Simulation summary

With GGA-PBEsol, we obtain for the band of the O-H stretch of hydrogen-bonded OH bonded to Si (the higher in wavenumber of 2 such; one mode per cell) at the reacting site before the step (O)2Hf(NEtMe)2* + H2O → (O)2Hf(NEtMe)(OH)* + HNEtMe (earlier: Hf(NEtMe)4 binds at O-H and loses NEtMe as HNEtMe, then the grafted group loses NEtMe as HNEtMe to another O-H) on a-SiO2 with 4.1 surface OH sites per nm² (computational cell 1.5 nm² in area) (remark: such values missed their lab check in r2SCAN+rVV10; one small patch, and a learned potential made the glass) a harmonic frequency of 3371 1/cm.

With r²SCAN+rVV10, we obtain for a gain peak (mostly the antisymmetric Si-N stretch of N bonded to Hf and two Si) in the infrared difference spectrum (after less before, reacting groups only, field normal to the surface, 20 cm-1 line width) of the step N-H* + N-HfCl3* → (N)2HfCl2* + HCl (earlier: HfCl4 binds at N-H and loses Cl as HCl) on β-Si3N4(0001) with surface densities of 6.0 nm⁻² for NH2 and 6.0 nm⁻² for NH (computational cell 1.5 nm² in area) (remark: such values missed their lab check in r2SCAN+rVV10; the product may have lower forms) a harmonic frequency of 1103 1/cm.